First-principles data

PBEsol on r2SCAN geometries predicts that an extra Sb atom in amorphous Ni50Ta50 (relaxed from the largest voids, mean over sites) (remark: not checked against measurements; a learned potential made the glass; other atoms move most in some hops) has a dissolution energy at the saddle point of the lowest-barrier hop, relative to bulk Sb of 2.45 eV.
r2SCAN with half a core hole predicts that an O atom (of a hydroxyl; neighbours In at 2.17 Å (which has 6 O), In at 2.20 Å (6 O), In at 2.44 Å (6 O); H at 1.020 Å; 1.02 Å from the defect) at interstitial H (charge +1; as a hydroxyl; nearest metals In at 2.5 Å, In at 2.6 Å, In at 2.8 Å, Ga at 2.8 Å and In at 3.1 Å) in amorphous ternary oxide containing indium and gallium in a mole ratio of 2 to 1 (remark: such values missed their lab check; a learned potential made the glass) has an O K-edge onset energy relative to that of the same atom in the defect-free cell of 1.91 eV and a centre-of-gravity shift of the O K-edge absorption spectrum with respect to the same atom in the defect-free cell of 1.37 eV.
HSE06 on r2SCAN geometries gives a Ga atom (neighbours O at 1.83, 1.88 and 1.90 Å; nearest metal Ga at 2.72 Å; 1.77 Å from the defect) with the most spin in its sphere at an O vacancy holding one H (charge 0; as H on metal; the missing O was bonded to 2 Ga and 2 Zn; nearest metals Ga at 1.8 Å, Ga at 2.0 Å, Zn at 2.1 Å, Zn at 2.7 Å and Zn at 2.8 Å) in amorphous Ga-Zn oxide (Ga:Zn = 2:1) (remark: not checked against measurements; a learned potential made the glass; this method's Ga and In couplings were 30 to 70% too small in two measured radicals; the isotropic part lacks core polarization; this form is never the stable one in HSE06) an isotropic hyperfine parameter for ⁶⁹Ga of 2998 MHz, a principal ⁶⁹Ga hyperfine coupling constant of smallest magnitude of 2921 MHz, a ⁶⁹Ga hyperfine tensor eigenvalue of second-largest magnitude of 2922 MHz and a largest-magnitude principal value of the ⁶⁹Ga hyperfine tensor of 3152 MHz.
HISS predicts that As substituting for Ga in zinc-blende GaP [F-43m, No. 216] (net magnetization 0 μB (q = 0), 1 μB (q = -1)) (remark: such values missed their lab check) has a vertical photoionization energy for electron emission from charge state -1 of 0.90 eV and a vertical photoluminescence energy for hole capture at charge -1 of 1.65 eV.